First-principles data

At the PBEsol level, Hg3ZnSeTe3 (Pmm2) shows a mean atomic volume of 31 Å3/atom.